Simulation summary

CoO$_4$Pd (Imm2) was studied in HSE06, where its largest absolute integrated magnetization in any Co atomic sphere equals 2.98 μB, its largest absolute integrated magnetization in any O atomic sphere equals 0.26 μB and its largest absolute integrated magnetization in any Pd atomic sphere equals 0.20 μB.